Computed values

Q: What does r2SCAN give for Hf3Si (I-4)?
A: The average DOS within approximately ±0.4 eV of the Fermi level is 0.806 states/eV per atom.

Task: estimate the r2SCAN result for trigonal NbSe₇TeW₃ (No. 156).
Answer: average DOS within approximately ±0.4 eV of the Fermi level 0.258 states/eV per atom

Task: estimate the AM05 result for rhombohedral C₃N₄Ti₅Zr₂ (No. 160).
Answer: average DOS within approximately ±0.4 eV of the Fermi level 0.318 states/eV per atom

Q: What does PBEsol give for Nb15In (Pm-3m)?
A: The average DOS within approximately ±0.4 eV of the Fermi level is 1.091 states/eV per atom.